Cu2CdSnTe4 in I-42m, #121 / r2SCAN+rVV10 / crystal density: 6.07 g cm⁻³ / E_hull (compound itself excluded from the hull): 12 meV/atom / cohesion energy: 3.13 eV atom⁻¹ [measured: density 6.1318 g/cm³ (tetragonal, calculated from lattice parameters, X-ray diffraction)]